First-principles data

Formula; Symmetry; Functional; Mean distance from the Se site to its 4 nearest neighbours [Å]
CoZnSe2; Cm; PBEsol; 2.380
CdSnCu2Se4; C2; PBE+D3(BJ); 2.687
Mg2CdCaSe4; Cm; r2SCAN; 2.666
ZnSeCl; P2_1/m; r2SCAN+D3(BJ); 2.551
Cd3ZnSe4; Cm; PBE; 2.631
Cd3HgSe4; Pm; PBE; 2.694
Cd3HgZnSe5; Cm; PBEsol; 2.600
NaHSeO4; P2_1/c; r2SCAN; 1.663
Cd5Zn3Se8; Cm; PBE; 2.612